Computed values

crystal & case & method & remark & result \\
\hline
zinc-blende BN & complex of H in an interstitial position and an O-for-N substitution (H$_{i}$–O$_{N}$), charge 0, C3v symmetry & HSE06 at r2SCAN's lattice & - & bond length H-B (at the defect) 1.116 Å; mean distance from O to 3 B neighbours (for the defect's O) 1.544 Å \\
antipolar orthorhombic (Pbca) Hf0.5Zr0.5O2 with Al on 6.25% of the cation sites and Ta on 6.25% of the cation sites & clamped to the polar phase's (001) plane at -2% biaxial strain, in its own lowest orientation, one quasi-random Hf14Zr14Al2Ta2O64 cell & r2SCAN+rVV10 & - & mean Bader charge of Al 2.60 e; mean Bader charge of Hf 2.73 e; mean Bader charge of Zr 2.69 e; mean Bader charge of Ta 3.03 e; mean Bader charge of O -1.36 e \\
sphalerite ZnTe & O-for-Te substitution (OTe), neutral, O relaxed off the site, 1e20 defects/cm³, 300 K, relaxation-time approximation & HSE06 (partly with r2SCAN force constants) + T-matrix and Boltzmann transport & the same calculation in r2SCAN missed its lab check & phonon frequency (below which 50% of the heat is carried) 0.88 THz; phonon mean free path (below which 50% of the heat is carried) 210 nm \\
elementary step COOH* + * → COH* + O* on Ir(100) & - & rev-vdW-DF2 & this method missed its lab check & activation barrier from the adsorbed reactant 0.81 eV \\